Computed values

1. monoclinic zirconium(IV) oxide, Tc incorporated on the Zr sublattice, charge +3, atom: O with 1 Tc at 1.79 Å and 2 Zr at 2.31 to 2.36 Å, 1.8 Å from the defect: r2SCAN meta-GGA ground-state q_Bader(O) -0.95 e, defect-induced change in the Bader charge on oxygen 0.35 e
2. hydroxylated hexagonal La2O3(0001) (10.0 OH/nm²), O atom (in C2H6AlO; bonded to H and Al, and to La of the surface; accepting 2 H bonds from O) of the adsorbed product of the step O-AlEt2* + H2O → O-AlEt(OH)* + C2H6 (earlier: AlEt3 monomer binds at O-H and loses Et as C2H6), θ = 0.83 nm⁻²: r2SCAN on r2SCAN+rVV10 geometries (remark: one of several forms of this termination; the surface is metastable, as it has a lower form; the product may have lower forms) ground-state partial charge on O from Bader analysis -1.44 e
3. hafnium zirconate (Pc), C-La pair (C(O)–La(Zr)), polar orthorhombic phase, Hf and Zr in alternate (001) planes, charge -1, on the O site with 2 Hf at 2.13 to 2.25 Å and 2 Zr at 2.13 to 2.26 Å, atom: O with 1 Hf at 2.02 Å, 1 Zr at 2.06 Å and 1 La at 2.29 Å, 2.3 Å from the defect: r2SCAN meta-GGA ground-state q_Bader(O) -1.30 e, defect-induced change in the Bader charge on oxygen 0.02 e
4. monoclinic HfO2 (P21/c), Lu on Hf's site next to Zr on Hf's site, charge -1: r2SCAN meta-GGA Q_O (Bader, single atom at r = 0.7 Å from the defect centre) -1.31 e, Q_O (Bader, single atom at r = 2.4 Å from the defect centre) -1.31 e, q_Bader(O) averaged over 2 atoms 2.5 Å from the defect center -1.33 e, Q_Hf (Bader, single atom at r = 2.7 Å from the defect centre) 2.65 e, O QTAIM charge (single atom, 2.9 Å from the defect centre, lower-valued of 2 site types there) -1.36 e, Bader charge of one O atom 2.9 Å from the defect center (higher value of the 2 types at that distance) -1.30 e
5. clean anatase TiO2(101), O atom (bonded to C, and to Ti of the surface) of intact adsorbed acetic acid, θ = 0.86 nm⁻²: r2SCAN on r2SCAN+rVV10 geometries ground-state partial charge on O from Bader analysis -1.25 e, final-state partial charge on O from Bader analysis, including the charge of the core hole -0.73 e, adsorbate's uptake of Bader electrons in response to core ionisation (overstates the charge transfer) 0.16
6. clean GaAs(110), O atom (bonded to C, and to Ga of the surface) of intact adsorbed HCOOH, θ = 0.74 nm⁻²: r2SCAN on r2SCAN+rVV10 geometries ground-state partial charge on O from Bader analysis -1.25 e
7. clean Ag(111), O atom (in ClMoO2; bonded to Mo) of the adsorbed product of the step MoO2Cl2 → MoO2Cl* + Cl*, θ = 0.87 nm⁻²: r2SCAN on r2SCAN+rVV10 geometries (remark: the product may have lower forms) ground-state partial charge on O from Bader analysis -0.84 e, final-state partial charge on O from Bader analysis, including the charge of the core hole -0.62 e, adsorbate's uptake of Bader electrons in response to core ionisation (overstates the charge transfer) 0.90
8. α-cristobalite SiO2(101) with 4.9 single silanols per nm², surface O atom (bonded to Si, and to Mn of the adsorbate; 0.4 Å below the adsorbate-free surface's top heavy atom) beside the adsorbed product of the step O-Mn(EtCp)* + HCOOH → O-Mn(O2CH)* + EtCpH (earlier: Mn(EtCp)2 binds at O-H and loses EtCp as EtCpH), coverage 0.61 per nm²: r2SCAN on r2SCAN+rVV10 geometries (remark: the product may have lower forms) ground-state partial charge on O from Bader analysis -1.51 e, final-state partial charge on O from Bader analysis, including the charge of the core hole -0.85 e